Calculated properties

Task: estimate the ωB97X-D3(BJ) result for gaseous WCpH2⁻ (triplet, anion of: (cyclopentadienyl)dihydridotungsten).
Answer: minimum Hirshfeld spin population on a terminal H atom bonded to the central W 0.03 and maximum Hirshfeld atomic spin population among the single-atom H ligands at the W centre 0.04